Simulation summary

Calculations on Pb3P4 (P-43m) with PET-OMat-S (machine-learned potential) yield a lowest optical phonon at the zone centre (negative if imaginary) of 71.70 cm⁻¹.
Calculations on AlGa3Sb3As (Cm) with TASK yield a hole mass (harmonic mean over directions) of 0.119 m_e.
Calculations on Sc2Nb2O7 (C2/m) with PET-OMat-S (machine-learned potential) yield an elastic Debye temperature of 469.1 K.
Calculations on TaHfTiGe6 (P2) (at a pressure of 3 GPa) with MACE-MPA-0 (machine-learned potential) yield a volume of 16.3 Å³ per atom.
Calculations on AlTiAu2 (Fm-3m) with PET-OMat-S (machine-learned potential) yield a lowest optical phonon at the zone centre (negative if imaginary) of 77.45 cm⁻¹.
With DFT-PBEsol, we obtain for GaTlCs2Se6 (Cm) a mean distance from the Cs site to its first shell of neighbours of 3.830 Å.
With BEEF-vdW, we obtain for IrBa (R-3m) (remark: doubtful) a Drude plasma energy (along c) of 1.539 eV.
With DFT-HSE06, we obtain for Cu3VSe3Te (R3m) (on the lattice of Cu3VS3Te) a calculated band gap of 1.47 eV.
Calculations on BeKP (P-6m2) with HSEsol (remark: without LO-TO splitting) yield a highest zone-center phonon of 630 cm⁻¹.
Calculations on GeO2 (I41/amd) with DFT-HSE06 (remark: doubtful: it includes the strain energy of another functional's geometry) yield a formation energy of -1.63 eV per atom. When GeO2 (phase not stated) is measured, the formation enthalpy is -580 kJ/mol (298 K).
With DFT-PBEsol, we obtain for YNa2CsCl6 (R3) (remark: doubtful) a hole mass (harmonic mean over directions) of 2.577 m_e.
Calculations on YSrBa2 (Cmmm) with DFT-r2SCAN yield a calculated band gap of 0.00 eV.